Calculated properties

Q: What does r2SCAN+rVV10 give for a surface Cu atom (bonded to 8 Cu, and to Cl of the adsorbate; 0.1 Å above the adsorbate-free surface's top heavy atom; one of 5 alike) beside reacted SiH2Cl2 (split into ClH2Si (on Cu) and Cl (on Cu)) on clean Cu(100) (coverage 0.99 per nm²) (remark: other products may be lower)?
A: The d_min(Cu–Cu) is 2.47 Å, the max. Cu-Cu bond distance is 2.59 Å and the interatomic distance of the Cu-Cl bond (substrate to adsorbate) is 2.56 Å.